{"compound": "Al₂AsBi", "space_group": "I4̄2d", "method": "HSE", "computed smallest direct gap [eV]": 1.348}
{"compound": "TaNb₃C₂As₂", "space_group": "P3m1", "method": "HSE12+SOC", "computed energy band gap [eV]": 0.00}